Crystal  Case  Method  Remark  Result
antipolar orthorhombic Pbca Hf0.5Zr0.5O2 with a gallium cation fraction of 6.25% and a compensating oxygen-vacancy concentration of 1.56% of O sites  on a (111) polar-phase template at 0% epitaxial strain, in its own energetically favored orientation, one Hf15Zr15Ga2O63 quasirandom configuration  HSE06 on r2SCAN+rVV10 geometries  not checked against measurements  computed VBM–CBM gap (counting any defect levels) 5.27 eV
cation-anion co-doped m-HfO2 (P21/c), Al on 6.25% of cation sites, F on 3.12% of anion sites  fully relaxed Hf30Al2O62F2 supercell, one special quasi-random structure  HSE06  not checked against measurements  computed VBM–CBM gap (counting any defect levels) 5.75 eV
wurtzite-type GaN with beryllium substituted on 25% and hafnium on 25% of the cation sites  fully relaxed Ga24Be12Hf12N48 supercell, one special quasi-random structure  HSE06  this method missed its lab check  computed VBM–CBM gap (counting any defect levels) 3.34 eV
charge-compensated Y-doped tetragonal ZrO2 (P42/nmc) with Y on 18.8% of cation sites and vacancies on 4.69% of O sites  fully relaxed Zr26Y6O61 supercell, one special quasi-random structure  LDA  not checked against measurements; nearer to cubic than to tetragonal  computed VBM–CBM gap (counting any defect levels) 3.78 eV
polar orthorhombic (Pca21) HfO2 with Lu on 12.5% of the cation sites and compensating vacancies on 3.12% of the O sites  stress-free, one quasi-random Hf28Lu4O62 cell, uniform polarization reversal through the tetragonal structure  HSE06 on r2SCAN+rVV10 geometries  the tetragonal structure is distorted  computed VBM–CBM gap (at the transition state) 5.67 eV
zinc blende Al0.83Sc0.17N doped with 2.08% Y on the cation sites  fully relaxed Al39Sc8YN48 supercell, one special quasi-random structure  HSE06 on r2SCAN+rVV10 geometries  this method missed its lab check  computed VBM–CBM gap (counting any defect levels) 4.07 eV
CaTiO3 perovskite  coherent (001) film in the Pm phase at -2% in-plane strain  PBEsol  not checked against measurements  computed VBM–CBM gap 2.64 eV
RP-structured Sr2TiO4  coherently strained (001) film, biaxial ε∥ = +1%, I4/mmm symmetry  DD-PBE0 on r2SCAN+rVV10 geometries  not checked against measurements  computed VBM–CBM gap 3.76 eV
cubic zinc-blende GaN with 12.5% of the cations substituted by Ca and 12.5% by Hf  fully relaxed Ga36Ca6Hf6N48 supercell, one special quasi-random structure  r2SCAN+rVV10  the same calculation in HSE06 missed its lab check  computed VBM–CBM gap (counting any defect levels) 1.65 eV
polar orthorhombic (Pca21) HfO2 with Gd on 6.25% of the cation sites and compensating vacancies on 1.56% of the O sites  stress-free, one quasi-random Hf30Gd2O63 cell  r²SCAN  not checked against measurements; 4f levels left out  computed VBM–CBM gap (counting any defect levels) 3.88 eV
ferroelectric orthorhombic phase of HfO2 with 12.5% Si on cation sites, the dopants filling neighbouring cation layers perpendicular to [100] one after another  σ = 0, Hf28Si4O64 supercell  r²SCAN  not checked against measurements  computed VBM–CBM gap (counting any defect levels) 4.55 eV
monoclinic polymorph of Hf0.5Zr0.5O2 (space group P21/c)  on a (111) polar-phase template at +1% epitaxial strain, in its own energetically favored orientation, one Hf16Zr16O64 quasirandom configuration  HSE06 on r2SCAN+rVV10 geometries  not checked against measurements  computed VBM–CBM gap 5.69 eV